Q: What does DFT (PBEsol) give for the rhombohedral PdNi4(10-11) surface in R-3m (t_film = 6.6 Å)?
A: The surface energy γ is 2.32 J/m².

Task: estimate the DFT (r2SCAN) result for the trigonal CoPd(10-10) surface in P-3m1 (t_film = 6.8 Å).
Answer: net spin moment 1.13 μB/atom